Calculated properties

formula	space group	system	functional	lowest zone-center optical phonon frequency (negative if imaginary) [cm-1]
Cd2 Pb1 S2 Te1	P3m1	in the Cd2HgS2Te lattice	r²SCAN	-25.43